Calculated properties

[transition-state theory on optB88-vdW//r2SCAN+rVV10] bare W(110), reaction HfCl4 → HfCl3* + Cl* at a full inhibitor layer of ethanethiol (bound by EtSH → C2H5S* + ½ H2; 6.1 per nm²), less one molecule per cell,, 1.48 nm² cell, gas at 10 Pa (remark: not checked against measurements; from a constrained structure, not a true saddle; the top may be a constrained point on the way into the layer; with estimated vibrations): Arrhenius activation energy for reaction from the adsorbed state (250 °C) = 0.30 eV, log10 of the surface reaction rate constant relative to the adsorbed state, k in s⁻¹, T = 250 °C = 9.3, log10(k_rev/s⁻¹) at 250 °C = 4.0, log10 of forward reaction events per site per second at 250 °C, disregarding the reverse reaction = 0.5
[HSE06] alpha-quartz silicon dioxide, Cu-on-Si substitution (CuSi), charge -2, spin 1/2, about C2 symmetry, nucleus: O with 1 Si at 1.56 Å and 1 Cu at 1.92 Å, 1.92 Å from the atom with the most spin, mean of 2 alike: PAW-sphere p spin population of the atom = 0.029 electrons